Q: What does SevenNet-0 (machine-learned potential) give for ZnSnO3 (zinc metastannate) (space group R32, rhombohedral)?
A: The lowest ω_opt(Γ) (< 0 if imaginary) is 80.33 cm^-1.